Simulation summary

crystal, space group, system, method, remark, surface energy per unit area [J m⁻²]
(101) CuSn₄ surface, "P4/nbm, #125", thickness t = 8.6 Å, HSEsol, doubtful: it includes the strain energy of another functional's geometry, 0.50
(10-10) Ti₂Al surface, "P6₃/mmc, #194", thickness t = 7.8 Å, LDA, doubtful: it includes the strain energy of another functional's geometry, 2.52